Computed values

decomposition of surface-bound CCCH(O)O to surface-bound CCCHO and oxygen adatom on Mo(321); rev-vdW-DF2 (remark: not checked against measurements); reaction energy relative to isolated adsorbed species, without coadsorbate interactions -1.53 eV
nickel monosilicide (space group Pnma, no. 62), unsupported Ø 1.09 nm nanowire with [100] axial orientation, made, 40-atom Ni₂₀Si₂₀ repeat unit; PBEsol on rescaled r2SCAN geometries (remark: this method missed its lab check on elements' work functions; partly reconstructed from the ideal cut); workfunction ϕ 4.74 eV